| Crystal | Space group | System | Functional | Remark | Result | experimental value |
|---|---|---|---|---|---|---|
| Y<sub>4</sub>Se<sub>3</sub>S | Pm-3m | Bi at the Y position (BiY) (next to 6 Se), 1 of 16 replaced | DFT-HSE06 | doubtful: it includes the strain energy of another functional's geometry | substitution energy 3.80 eV | - |
| Ti<sub>2</sub>Si (titanium silicide) | P6<sub>3</sub>/mmc | (10-10)-oriented surface, 3.8 Å slab | DFT-r2SCAN | - | surface energy γ 2.33 J/m² | - |
| 2H-WTe<sub>2</sub> | - | Li at the W position (LiW), 1 of 8 replaced | DFT-HSE06 | - | calculated gap between the highest occupied and lowest unoccupied levels 0.000 eV | - |
| Hf5NbRu4 | P4/mmm | (101) surface, 12.6 Å film | DFT-PBEsol | - | surface energy γ 2.90 J/m² | - |
| AuCu<sub>2</sub>Sn<sub>4</sub> intermetallic | - | film, in (0001) orientation,, ~9 Å thick, indexed on the ordered crystal's axes | DFT-r2SCAN | - | work function 4.45 eV | - |
| Zn<sub>2</sub>Ge<sub>2</sub>P<sub>3</sub>Sb | C2 | - | DFT-PBEsol | - | hole effective mass (harmonic mean over directions) 0.153 mₑ; Hill shear modulus 43.61 GPa; Young's modulus (Voigt–Reuss–Hill average) 109.1 GPa; maximum zone-centre phonon frequency ω<sub>max</sub> of the modelled cell 366.2 cm⁻¹; ν (Hill average) 0.251; polycrystalline longitudinal sound velocity 5.269 km s⁻¹ | - |
| TiV3 | Fm-3m | neutral V vacancy (next to 4 Ti and 4 V), 32-atom cell | MGGAC | - | DOS near E<sub>F</sub> (about ±0.4 eV) 1.478 states/eV per atom | - |
| AgNCO | P2<sub>1</sub>/m | Te at the Ag position (TeAg), 1 of 8 replaced | DSH | - | calculated widest DOS gap near the Fermi level E<sub>F</sub> 2.322 eV; calculated gap between the highest occupied and lowest unoccupied levels 2.206 eV; total magnetization of the cell 1 μB; largest local magnetic moment (spin contribution) 0.327 μB | - |
| Cd<sub>2</sub>Hg<sub>4</sub>Zn<sub>6</sub>Te<sub>9</sub>Se<sub>3</sub> | Fmm2 | - | N12 | doubtful: it includes the strain energy of another functional's geometry | formation enthalpy -0.33 eV/atom | - |
| ω-WB<sub>2</sub> | - | Y at the W position (YW), 25% Y-doped | DFT-r2SCAN | - | DOS near E<sub>F</sub> (about ±0.4 eV) 0.249 states/eV per atom | - |
| TiAu | - | (100) film, about 14 Å thick, with Cu for the outermost Au | DFT-r2SCAN | - | calculated electronic band gap 0.00 eV | - |
| Sc<sub>2</sub>Ti<sub>2</sub>Sn<sub>2</sub>N (scandium titanium tin nitride) | I4/mmm | - | PBEsol+DMFT | - | max. long-lived d moment (PM state) 0.246 μB; largest equal-time local magnetic moment of any d shell 1.606 μB; mass enhancement factor 1.158 | - |
| CoRu<sub>3</sub>GeSi<sub>3</sub> | R3 | - | DFT-PBEsol | - | calculated electronic band gap 0.00 eV | - |
| Bi<sub>2</sub>InSbTe<sub>6</sub> | Imm2 | (010)-oriented surface, 6.3 Å slab | DFT-r2SCAN | - | calculated electronic band gap 0.00 eV | - |
| TiGa2F8 | C2/m | Pb substituting for Ga, 1 in 6 | LDA+U | - | total magnetization of the cell 1 μB; largest local magnetic moment (spin contribution) 0.760 μB | - |
| Zr<sub>2</sub>Ni<sub>2</sub>In intermetallic | Cmmm | - | r2SCAN+rVV10 | - | DOS near E<sub>F</sub> (about ±0.2 eV) 0.631 states/eV per atom | - |
| stannite Cu<sub>2</sub>HgSnSe<sub>4</sub> | I-42m | Mn at the Cu position (MnCu), 1 of 8 replaced | DFT-PBEsol | doubtful: the moment doesn't fit the electron count, so bands are partly filled on this k-mesh | total magnetization of the cell 4.37 μB; largest local magnetic moment (spin contribution) 4.017 μB | - |
| NbMoS<sub>2</sub>Se<sub>2</sub> | C2/m | nanosheet, layer number N = 1 | MS1 | doubtful | work function 5.74 eV | - |
| ZrS<sub>2</sub>I<sub>2</sub> | P-1 | - | TASK | - | calculated electronic band gap 1.93 eV | - |
| Sc3Ru2Au | P4/mmm | (101) surface, 12.3 Å film | DFT-r2SCAN | - | work function 3.32 eV | - |
| NaTi<sub>5</sub>Se<sub>8</sub> (sodium titanium selenide) | C2/m | neutral Se vacancy (VSe) (site 4 of 4), supercell size: 28 atoms, reference: pure elements | DFT (LDA) | doubtful: it includes the strain energy of another functional's geometry | defect formation enthalpy ΔH<sub>f</sub> 2.88 eV | - |
| MgC2 | P42/mnm | Cl substituting for Mg, 1 in 16 | r2SCAN0 | doubtful | calculated widest DOS gap near the Fermi level E<sub>F</sub> 2.371 eV | - |
| HfCl<sub>4</sub> (hafnium chloride) | P2/c | - | r2SCAN+D3(BJ) | - | formation enthalpy -2.16 eV/atom | formation enthalpy = -239 kcal/mol |
| Zn6Se5Te | Cm | neutral Zn vacancy (site 5 of 6), 36-atom cell, from the pure elements | DFT (LDA) | doubtful: it includes the strain energy of another functional's geometry | defect formation enthalpy ΔH<sub>f</sub> 3.10 eV | - |
| PtNi<sub>2</sub> intermetallic | - | film, in (010) orientation,, ~11 Å thick, outermost Ni replaced by Co | DFT-PBEsol | - | mean nearest-neighbour (NN) spacing 2.496 Å; geometric thickness (center to center of the outermost atoms) 9.019 Å; distance from a substituted site to the nearest host atom in the film 2.446 Å | - |
| Ta<sub>7</sub>Ni<sub>6</sub> intermetallic | R-3m | (10-11)-oriented surface, 8.3 Å slab | r2SCAN+rVV10 | - | surface energy γ 3.35 J/m² | - |
| MgZn<sub>2</sub>Te<sub>3</sub> (magnesium zinc telluride) | C222<sub>1</sub> | (110)-oriented surface, 5.9 Å slab | HISS | - | ionization potential (IP) 6.48 eV | - |
| TlGeI<sub>3</sub> | Pnma | neutral Ge vacancy (VGe), supercell size: 40 atoms, reference: pure elements | DFT-HSE06 | doubtful: it includes the strain energy of another functional's geometry | defect formation enthalpy ΔH<sub>f</sub> 1.84 eV | - |
| LaNbMnGe2 | I-4m2 | (100) surface, 4.0 Å film | DFT-PBEsol | - | mean nearest-neighbour (NN) spacing 2.609 Å; slab thickness between the outermost nuclei 2.678 Å; minimum interatomic distance 2.479 Å | - |
| Cd<sub>6</sub>S<sub>5</sub>Te | C2 | - | PET-MAD-S 1.6 (machine-learned potential) | - | formation enthalpy -0.77 eV/atom | - |
| CaBi | P4/mmm | (110) surface, 10.5 Å film | DFT-HSE06 | doubtful: it includes the strain energy of another functional's geometry | surface energy γ 0.40 J/m² | - |
| Heusler InAu₂Dy | - | Lu_{Dy}, 1 in 8 | DFT-PBEsol | - | largest local magnetic moment (spin contribution) 4.702 μB | - |